Computed values

GGA-PBEsol gives tetragonal Ca4RuSi (P4/nmm) a net magnetization of 0.00 Bohr magnetons per atom. r²SCAN+D4 gives orthorhombic GeAsSe (Pnna) a bulk elastic modulus of 26 GPa. r²SCAN+U predicts that Ni2(SeO3)F2 (Pnma) has a calculated density of 5.03 g/cc and a formation energy with respect to competing phases of -32 meV/atom. r²SCAN predicts that SrLaAl3O7 (Cmm2) has a calculated density of 4.28 g/cc, a formation energy with respect to competing phases of 1 meV/atom and a cohesive energy of the solid of 6.48 eV per atom. DD-RSH-CAM with spin-orbit coupling predicts that tetragonal B2AsP (I-42d) has an offset of the lowest direct gap above the band gap calculated with DD-RSH-CAM of 0.19 eV. Boltzmann transport with scattering in proportion to the density of states (r²SCAN's bands fitted to HSE06's, without spin-orbit coupling) gives rhombohedral Bi3SbS6 (R-3m) (temperature: 900, bands: hse06) a thermopower of the undoped material at 900 K with DOS-proportional scattering of -598 uV/K. r²SCAN gives cubic ScMnCo2 (Fm-3m) a largest atom-resolved magnetic moment of 3.24 μ_B, a magnetic polarization J of 0.98 T, a magnitude of the spin polarization at the Fermi level of 42 % and an energy change from FM to the most stable non-FM ordering of 72 meV per magnetic atom. r²SCAN predicts that tetragonal BaZn3S4 (I-42m) (remark: without LO-TO splitting) has a highest optical phonon frequency at Γ of 342 cm^-1. r²SCAN predicts that rhombohedral Co7Pt6 (R-3m) has a calculated density of 15.48 g/cc, a formation energy with respect to competing phases of 40 meV/atom, a cohesive energy of the solid of 5.26 eV per atom and a D(EF) of 0.74 per eV per atom. r²SCAN gives monoclinic AgBiO2 (P21/m) a formation energy from the elements of -0.85 eV per atom. r²SCAN+rVV10 predicts that orthorhombic LaTe2S (Cmcm) has a mean atomic volume of 31.8 Å^3/atom. r²SCAN+rVV10 predicts that Sn17Te7S24Cl20 (P1) has a calculated density of 3.75 g/cc, a formation energy with respect to competing phases of 28 meV/atom and a cohesive energy of the solid of 3.28 eV per atom. r²SCAN gives HgZn2Se3 (P42/mnm) a calculated energy band gap of 1.05 eV. r²SCAN gives monoclinic Ge2AsS2 (C2/m) a spin polarization P of the electric current (P < 0 for minority spin) of 0.00 %, a smallest principal plasma frequency of 1.53 eV, a highest Drude plasma frequency along any direction of 3.68 eV, a ρλ product of 32.9 10⁻¹⁶ Ω m², a resistivity × electron MFP, best axis of 21.3 10⁻¹⁶ Ω m² and a ρλ along the worst axis of 83.2 10⁻¹⁶ Ω m². r²SCANh gives triclinic Mg2Ga2(CN2)5 (P-1) an electronic dielectric constant of 3.15, a minimum optical phonon frequency at q = 0 of -32 cm^-1 and an ω_max(Γ) with LO–TO splitting of 2301 cm^-1. r²SCAN gives MgGa4Al7Nb3O24 (Cm) a bulk elastic modulus of 170 GPa.